With r2SCAN+rVV10, we obtain for RbLuS2 (No. 166) a net magnetic moment of 0.0 μB/atom.
Calculations on Ca4Bi2Te (No. 122) with r2SCAN+rVV10 yield a net magnetic moment of 0.0 μB/atom.